DFT results

BaAlSiF [P3m1]; r2SCAN+rVV10; net magnetic moment μ: 0.0 μ_B/atom
Sc3BN [I4mm]; r2SCAN; net magnetic moment μ: 0.0 μ_B/atom